| formula | space group | system | observed | theory | remark | m_e* [m_e] |
|---|---|---|---|---|---|---|
| trigonal ordered In₀.₅Ga₀.₅S | P3̄m1 | - | - | PBE+D3(BJ) | - | 0.18 |
| cubic Ba₂SrSeO₆ | Fm3̄m | - | - | PBEsol | - | 0.49 |
| orthorhombic Al₃P₂As | Imm2 | - | - | PBE | doubtful | 0.33 |
| SiGe3O8 | C2 | +3% uniaxial strain along [100] | - | PBEsol | - | 0.51 |
| monoclinic LuScSi₂O₇ | C2 | at a pressure of 8 GPa | - | PW91 | - | 2.09 |
| CuPt-ordered InGaP2 | R3m | +1.5% uniaxial strain along [0001], other dimensions held | InGaP2 (partially ordered, R3m): electron mass = 0.08 m_e (film, from linear shift of interface free-electron to acceptor line in GaAs/InGaP2 heterostructure, magneto-photoluminescence) | PBEsol | - | 0.07 |
| hexagonal ordered AlSe₀.₅S₀.₅ | P6̄m2 | - | - | PBE+D3(BJ) | - | 0.50 |
| Al6P5As | Cm | - | - | r2SCAN | doubtful | 0.32 |
| ZrTi3O8 | P2/m | +3% biaxial strain in the (100) plane, other dimensions held | - | PBEsol | doubtful | 0.99 |
| monoclinic InAl₅N₆ | Cm | ε_[100] = -0.5%, uniaxial | - | PBEsol | - | 0.29 |
| lanthanum dititanate pyrochlore | - | - | - | PBEsol | - | 0.89 |
| orthorhombic ordered MoSe₁.₅Te₀.₅ | Pmn2₁ | - | - | LDA | doubtful | 0.49 |
| monoclinic InGaAlN₃ | Cm | - | - | SCAN | - | 0.18 |
| monoclinic ordered Zn₀.₅Cd₀.₅SiO₃ | Cm | +1.5% (010) biaxial strain, out-of-plane dimension fixed | - | PBEsol | - | 0.28 |
| cubic Ca₂TiSnO₆ | Fm3̄m | - | - | AM05 | doubtful | 1.89 |
| trigonal lanthanum scandium oxide (LaScO₃) | P3m1 | - | - | SCAN | - | 1.72 |
| orthorhombic Na₂ZnBr₄ | Pnma | (001)-plane biaxial strain: +1.6% | - | PBEsol | - | 0.35 |
| CdZn4Se5 | I-4m2 | +1.2% biaxial strain in the (001) plane | - | PBE | - | 0.08 |
| cubic LiCaHfNbO₆ | F4̄3m | - | - | LDA | - | 0.47 |
| rhombohedral ordered Sn₀.₅Ge₀.₅S₀.₅Te₀.₅ | R3m | under +1.12% shear between [11̄00] and [0001] | - | SCAN | - | 0.20 |
| trigonal TiSiC₂ | P3m1 | (0001)-plane biaxial strain: -1% | - | LDA | - | 0.88 |
| tetragonal bismuthyl bromide | P4/nmm | ε_[100] = +0.75%, uniaxial | - | optB88-vdW | - | 0.36 |
| trigonal MgZnPI | P3m1 | at a pressure of 4 GPa | - | r2SCAN | - | 0.22 |
| monoclinic In₂Hf₂O₇ | C2/m | in the unit cell of In₂Ge₂O₇ | - | LDA | - | 0.42 |